With DFT-r2SCAN, we obtain for Cu_i at the 90° Shockley partial in cubic Si (Fd-3m) (Burgers vector 1/6⟨112⟩, line along ⟨110⟩, glide plane (111), core structure: glide set, with the double-period reconstruction, one defect per 15.4 Å of line) a dNN(Cu), bulk, q = +1 of 2.42 Å and a q_Löwdin(Cu), bulk, defect charge +1 of 0.88 e.

With DD-PBE0 on HSE06 geometries, we obtain for a silicon substitutional on nitrogen in wurtzite AlN (P63mc) (charge +2, spin 3/2, about C3v symmetry, nucleus: N with 4 Al at 1.86 to 1.91 Å, 2.94 Å from the atom with the most spin, mean of 3 alike) an isotropic ¹⁴N hfcc of 5.79 MHz, an axial part b of the ¹⁴N hyperfine interaction (A∥ = a_iso + 2b) of 1.85 MHz, a ¹⁴N NQCC of -0.29 MHz and a spin density integrated over the atom's Voronoi cell of 0.105 electrons.

With optB88-vdW//rev-vdW-DF2, we obtain for CH3O adsorbed on the Ru(0001) surface (remark: the same calculation in rev-vdW-DF2 missed its lab check) a formation energy E_f with respect to gaseous CH4, H2O and H2 of 0.28 eV.

With LAK on r2SCAN geometries, we obtain for an O atom (neighbours Ga at 1.85 Å (which has 4 O), Ga at 1.89 Å (4 O), Ga at 1.97 Å (3 O); 3.5 Å from the defect) at an O vacancy holding one H (charge 0; as H on metal; the missing O was bonded to 1 Ga and 3 Zn; nearest metals Ga at 1.6 Å, Zn at 2.0 Å, Zn at 2.1 Å, Zn at 2.8 Å and Ga at 3.2 Å) in amorphous Ga-Zn oxide (Ga:Zn = 1:5) (remark: a learned potential made the glass; this form is never the stable one in HSE06) a Ns↑ − Ns↓ in the atom's PAW sphere of 0.006 electrons and an α minus β p-electron population in the atom's PAW sphere of 0.038 electrons.

With RPA+rSE@PBEsol//r2SCAN+rVV10, we obtain for AlMe2Cl adsorbed on amorphous SiO2 with 4.1 F per nm² (molecular adsorption, coverage 0.69 nm⁻²) (remark: not checked against measurements; one small patch, and a learned potential made the glass; counts from the monomer, though the vapour can be largely dimers; the surface is metastable, as it has a lower form; at best metastable, as a reacted form is lower in r2SCAN+rVV10) an adsorption energy E_ads (negative = exothermic) of -0.62 eV.

Calculations on the Cl-loss channel forming Si(OH)⁻ in DEA to gaseous SiCl(OH) with r2SCAN-D4//ωB97X-D3(BJ) (remark: not checked against measurements) yield a 0 K thermochemical threshold energy of 4.04 eV.

With r2SCAN-D4/SMD//B3LYP-D4, we obtain for the aqueous oxidation of the Ge-Ge bond of Ge(GeH3)(OH)2-GeH3 (a cluster model of germanium) by peracetic acid with HF (3 further explicit waters, etchant at 1 mol/L, its parts already together, multistep oxidation) (remark: this method missed its lab check) a G(reactant complex) − G(separated reactants) at 25 °C of 1.7 kJ/mol, a relative Gibbs energy of the intermediate adduct (25 °C, separated reactants taken as zero) of 17.6 kJ/mol, a Gibbs energy of the second transition state relative to the separated reactants (2 Ge-O bonds form, Ge-Ge breaks and O-O breaks, 25 °C) of 43.6 kJ/mol and a product-complex free energy at 25 °C, referenced to the free reactants of -363.7 kJ/mol.

With r2SCAN+rVV10, we obtain for a 3-atom Ru cluster on β-Si3N4(10-10) with 4.5 NH2 and 4.5 NH per nm² (remark: this method missed its lab check; reactions weren't searched for, so a lower one may exist) an energy of a surface-bond-breaking form relative to the ground-state intact form of -0.80 eV.

Calculations on C on Al's site next to F on O's site in α-Al2O3 (R-3c) (in its lowest form at each charge) with DFT-HSE06 (remark: the supercell may bias an open shell's anisotropy; not checked against measurements) yield a defect level E(+1/0) − Ev, hydrostatic strain with ΔV/V₀ = -1.5% of 4.754 eV, a defect level E(+1/0) − Ev, hydrostatic strain with ΔV/V₀ = +1.5% of 4.713 eV, a (+1/0) charge transition level above the VBM at -2% biaxial strain in the (001) plane of 4.870 eV, a (+1/0) charge transition level above the VBM at -1% strain under uniaxial stress along [100], most favorable defect orientation of 4.756 eV and a (+1/0) charge transition level above the VBM at +1% strain under uniaxial stress along [100], most favorable defect orientation of 4.673 eV.

With DFT-r2SCAN, we obtain for a fluorine substitutional on oxygen paired with an interstitial hydrogen atom in orthorhombic HfO2 (Pca21) (lowest-energy configuration for each charge state) (remark: the pair may not be bound; not checked against measurements) a trace of the relaxation volume tensor for q = +2, EF at the VBM of 2.8 Å^3, a trace of the relaxation volume tensor for q = +2, EF at the CBM of 6.4 Å^3, a rate of change of the formation energy with equibiaxial tensile strain in (001), charge +2, Fermi level at the top of the valence band of -49 meV/% and a formation energy change per unit tensile strain under [100] uniaxial stress, q = +2, EF at the valence band maximum of -55 meV/%.

With rev-vdW-DF2, we obtain for AlCpCl2 adsorbed on Al/Ir-terminated IrAl(110) (remark: this method missed its lab check on binding energies) a harmonic-oscillator adsorption free energy at 10 Pa, 200 °C of -1.64 eV, a harmonic-oscillator adsorption free energy at 10 Pa, 300 °C of -1.33 eV and a harmonic-oscillator adsorption free energy at 10 Pa, 400 °C of -1.02 eV.

With DFT-r2SCAN, we obtain for interstitial hydrogen in amorphous indium gallium oxide (In:Ga = 3:1) (q = -1, H bound to 3 In at 1.84/2.15/2.30 Å, closest H···O contact 2.34 Å) (remark: a learned potential made the glass; this method's wavenumbers just missed their lab check) a highest-frequency H vibrational mode (harmonic) of 1430 cm-1 and a Bader charge of H of -0.47 e.

Calculations on the surface reaction CH3C(N)NC(CH2)CH2_ads → CH2C(CH2)N_ads + CH3CN_ads over Cu(111) with harmonic transition-state theory on optB88-vdW//rev-vdW-DF2 (remark: the same calculation in rev-vdW-DF2 missed its lab check on barriers) yield a 200 °C forward rate constant, log10(k/s⁻¹) of 0.6, a 300 °C forward rate constant, log10(k/s⁻¹) of 2.9, a 400 °C forward rate constant, log10(k/s⁻¹) of 4.5 and a log10 kb (s⁻¹ per site, unit coverages) at 300 °C of 9.4.

Calculations on an In atom (bonded to 6 O at 2.13 to 2.31 Å; 6.2 Å into the amorphous InGaZn4O7 from the interface) in a stack of amorphous InGaZn4O7 capped with amorphous Al2O3 with PBEsol ΔSCF on HSE06 geometries (remark: atoms' shifts narrowly missed their lab check; one small model of the interface) yield an indium 3d binding energy minus its average over the interior of the amorphous InGaZn4O7 layer of -0.24 eV, an initial-state (IS) term of the In 3d core-level shift (CLS) with the mean line inside the amorphous InGaZn4O7 taken as zero of -0.25 eV and an In 3d binding-energy shift due to final-state effects (reference: average line inside the amorphous InGaZn4O7 film) of 0.01 eV.

Calculations on the reaction SiH(SiH3)2-SiH3 + H3PO4 (Si-Si cleavage, aqueous, Si cluster model) (direct reaction in 1 M etchant without forming an adduct, 3 extra explicit solvent waters) with LC-ωPBE-D3(BJ)/SMD//B3LYP-D4 (remark: this method missed its lab check) yield a Δ‡G at 25 °C (greatest increase from the reactants or any preceding local minimum) of 155.0 kJ/mol and a log10 of the per-bond transition state theory rate in s⁻¹ at 25 °C in 1 M etchant of -14.4.

Calculations on an O atom (neighbours Zn at 1.87 Å (which has 4 O), Zn at 1.92 Å (4 O), In at 2.12 Å (5 O); 3.22 Å from the defect) at an O vacancy (charge +2; the missing O was bonded to 1 In, 1 Ga and 2 Zn; nearest metals Zn at 2.4 Å, Zn at 2.4 Å, Ga at 2.6 Å, Zn at 3.3 Å and Ga at 3.4 Å) in a-In–Ga–Zn–O with cation ratio In:Ga:Zn = 1:1:2 with LAK on r2SCAN geometries (remark: such values missed their lab check; a learned potential made the glass; includes a lasting rearrangement of the glass) yield a NQCC C_Q for ¹⁷O of -2.20 MHz and an asymmetry parameter η of the electric field gradient tensor of 0.69.

Calculations on the reaction star-C4* → CCC* + C* on Si-terminated tetragonal WSi2(112) (star-C4: three bare carbon atoms around a fourth) with rev-vdW-DF2 (remark: this method missed its lab check; the surface itself rearranges) yield an activation energy (Ea) relative to the adsorbed reactant state of 0.80 eV.

Calculations on transfer of CH3NCH2 from adsorbed Mo(CH3NCH2) to the Mo(110) surface, leaving a Mo adatom with r2SCAN+rVV10//rev-vdW-DF2 (remark: this method puts whole depositions too far uphill) yield a ΔrE for separately adsorbed species of -0.20 eV.

With RPBE on rescaled r2SCAN geometries, we obtain for one O atom captured by the Ti monovacancy in cubic TiN (Fm-3m) (O with 3 Ti and 4 N neighbors, incl. Ti vacancy formation, μ_O from H2O with H2 as product, μ_Ti from pure Ti) (remark: not checked against measurements) an E_sol (no ZPE) of 6.76 eV and a solution energy including r2SCAN zero-point energy of 6.57 eV.

Calculations on the gas-phase dissociative ionization e⁻ + BCl3(NMe3) → BCl3 + NMe3⁺ + 2 e⁻ with ωB97M-V//ωB97X-D3(BJ) (remark: not checked against measurements) yield a 0 K thermochemical threshold energy of 9.06 eV.

Calculations on the C–Na pair (neutral atoms, isolated) (most stable electronic state found, E = 0 for the dissociated atoms) with scalar-relativistic CCSD(T) (remark: not checked against measurements) yield an E_int at R = 0.3 Å of 741.0 eV, an E_int at R = 0.35 Å of 525.4 eV, an E_int at R = 0.4 Å of 376.3 eV, an E_int at R = 0.45 Å of 272.6 eV, an E_int at R = 0.5 Å of 199.9 eV and an E_int at R = 0.6 Å of 111.9 eV.

Calculations on an O atom (bonded to 3 In and 1 Ga at 1.91 to 2.47 Å) in a-In–Ga–Zn–O with cation ratio In:Ga:Zn = 4:1:1 (quenched, defect-free, sample ID 2) with DFT-r2SCAN (remark: such values missed their lab check; a learned potential made the glass; the sign means little, as η is near 1) yield a NQCC C_Q for ¹⁷O of 2.60 MHz and an asymmetry parameter η of the electric field gradient tensor of 0.99.

With RPBE//rev-vdW-DF2, we obtain for the elementary step SiCl2OCH(CH3)2* → SiClOCH(CH3)2* + Cl* over the silicon-terminated (021) facet of C49-phase TiSi2 (axis convention a < c < b) (remark: the barrier may be too low, as DFT didn't follow the whole path) an activation energy (Ea) relative to the adsorbed reactant state of 0.32 eV.

Calculations on a scandium substitutional on germanium in tetragonal GeSi3 (P-4m2) (alloy with an ordered atomic arrangement) with DFT-r2SCAN yield a shortest Sc–Si bond length, q = +1 of 2.56 Å, an off-center displacement of Sc (charge state +1) of 1.65 Å, a shortest Sc–Si bond length, q = 0 of 2.60 Å, an off-center displacement of Sc (charge state 0) of 0.38 Å, a shortest Sc–Si bond length, q = -1 of 2.59 Å and an off-center displacement of Sc (charge state -1) of 0.09 Å.

Calculations on an aluminum monovacancy in cubic Al2Ca (Fd-3m) with RPBE + defect scattering theory (remark: not checked against measurements) yield a residual resistivity per atomic percent in the dilute limit of 15.3 μΩ cm per at.%.

With scalar-relativistic ωB97M-V, we obtain for the Sn–Ta pair (neutral atoms, isolated) (b = 0 trajectory on the lowest electronic state found, as a function of relative translational energy) (remark: not checked against measurements) a minimum interatomic separation R_min in a collision at 300 eV of 0.983 Å, a minimum interatomic separation R_min in a collision at 1000 eV of 0.738 Å and a minimum interatomic separation R_min in a collision at 3000 eV of 0.543 Å.

With DFT-r2SCAN, we obtain for orthorhombic ZrOsSi (Pnma) (r2SCAN-optimized geometry with lattice parameters b < a < c) (remark: it has a gap, or nearly one, in some functional, so may be no metal) a ⟨vF⟩ of 2.48 ×10⁵ m/s.

Calculations on polar orthorhombic ZrO2 (space group 29) with cation-site Sc at 6.25% and compensating O vacancies on 1.56% of the O sublattice ((001) film, equibiaxial strain +1%, one SQS realization, cell contents Zr30Sc2O63) with r2SCAN+rVV10 yield an average Born effective charge of Sc of 3.95 e, an average Born effective charge of Zr of 5.34 e and an average Born effective charge of O of -2.67 e.

Calculations on trivalent Si center back-bonded to two N atoms and one O atom near the Si(001)/Si4O5N2 interface (4.1 Å into the amorphous Si4O5N2 from interface 1, total charge 0, reaction: Si-F + H2O → Si-OH + HF) with HISS (remark: one path at one site in one model; an end point may not be fully relaxed; the products have a lower arrangement; not checked against measurements) yield a reverse barrier of 0.91 eV and a reaction energy, ΔE of 0.91 eV.

With B2GP-PLYP-D3(BJ)//ωB97X-D3(BJ), we obtain for the gas-phase dissociative electron attachment e⁻ + Rh(EtCp)(CO) → Rh(CO) + EtCp⁻ (remark: not checked against measurements; a ground state's spin is unsure) a 0 K thermochemical threshold energy of 1.53 eV.

With LC-ωPBE-D3(BJ)/SMD//B3LYP-D4 with no outer waters, we obtain for [PbCl(H2O)3]⁺(aq) + Cl⁻(aq) ⇌ [PbCl2(H2O)](aq) + 2 H2O (remark: the same calculation in ωB97M-V/SMD missed its lab check; the method's mean absolute error on like measurements is 8.8 log units) a log10 of the stability constant at 25 °C of 9.4.

With r2SCAN-D4//PBE0-D3(BJ), we obtain for the gas-phase reaction B(tBu)Cl2 → BHCl2 + Me2C=CH2 (remark: not checked against measurements) a reaction enthalpy at 298 K of 117.9 kJ/mol.